First-principles data

[PBE] MgZnO2 [P-4m2, no. 115], Al_Mg center, 1 out of 8: a = 3.281 angstrom, unit cell dimension c = 4.562 angstrom, doped-site bond distance d_avg, averaged over the 4 nearest neighbours = 1.814 angstrom, change in cell volume per atom = 0.064 %
[r2SCAN] W2CTa [R-3m, no. 166]: a = 3.033 angstrom, unit cell dimension c = 21.15 angstrom
[r2SCAN] bcc tantalum, (1 1 0) face, film thickness 4.6 Å (remark: doubtful: it includes the strain energy of another functional's geometry): surface formation energy = 2.57 J/m2; vs measured: Ta (bcc, Im-3m): mean surface energy = 2.9 J/m² (best value, extrapolated to 0 K)
[LDA] yttrium niobate (YNbO4) [P2/c, no. 13], (0 0 1) face, film thickness 7.9 Å: VBM depth below vacuum = 7.35 eV